Calculated properties

r²SCAN gives MgRh2Ga (space group P63/mmc) a mass density of 7.93 g/cm^3, an energy relative to the most stable decomposition products of 273 meV per atom, an atomization energy per atom of 4.32 eV atom⁻¹ and a total DOS at the Fermi energy of 0.79 per eV per atom.

r²SCAN gives NaAlSe2 (space group I-42d) a mass density of 3.31 g/cm^3 and an atomization energy per atom of 3.67 eV atom⁻¹.

r²SCAN gives Al8OsW11O48 (space group P2) (no spin) a mass density of 5.09 g/cm^3 and an atomization energy per atom of 6.34 eV atom⁻¹.

r²SCAN gives InWMoO4 (space group P1) a mass density of 7.10 g/cm^3, an energy relative to the most stable decomposition products of 122 meV per atom, an atomization energy per atom of 5.60 eV atom⁻¹ and a total DOS at the Fermi energy of 0.07 per eV per atom.

r²SCAN predicts that L11 PtAg (space group R-3m) has a mass density of 15.70 g/cm^3, an energy relative to the most stable decomposition products of -26 meV per atom, an atomization energy per atom of 4.36 eV atom⁻¹ and a total DOS at the Fermi energy of 0.39 per eV per atom.

r2SCAN0 gives IrSi23O47F (space group Amm2) a mass density of 4.78 g/cm^3 and an energy relative to the most stable decomposition products of 173 meV per atom.

r2SCAN+rVV10 gives ZnGa2SnN4 (space group Pmn21) a mass density of 6.39 g/cm^3, an energy relative to the most stable decomposition products of 10 meV per atom and an atomization energy per atom of 4.20 eV atom⁻¹.

r²SCAN predicts that Mg2Cr8Pd9Pt4Ag (space group P4/mmm) has a mass density of 10.81 g/cm^3, an energy relative to the most stable decomposition products of 9 meV per atom, an atomization energy per atom of 4.26 eV atom⁻¹ and a total DOS at the Fermi energy of 0.69 per eV per atom.

r2SCAN+U predicts that AgV2O6 (space group Pbcn) has a mass density of 5.16 g/cm^3 and an energy relative to the most stable decomposition products of 58 meV per atom.

r²SCAN predicts that Mg2PtSi (space group P63/mmc) has a mass density of 6.70 g/cm^3, an energy relative to the most stable decomposition products of -12 meV per atom, an atomization energy per atom of 4.11 eV atom⁻¹ and a total DOS at the Fermi energy of 0.20 per eV per atom.

r²SCAN gives CrNb10VAsTe15 (space group Pm) a mass density of 6.90 g/cm^3, an energy relative to the most stable decomposition products of 32 meV per atom, an atomization energy per atom of 4.45 eV atom⁻¹ and a total DOS at the Fermi energy of 0.44 per eV per atom.

r2SCAN+rVV10 predicts that Li3Ba4CuP4 (space group P63/mmc) has a mass density of 4.24 g/cm^3, an energy relative to the most stable decomposition products of 17 meV per atom and an atomization energy per atom of 3.72 eV atom⁻¹.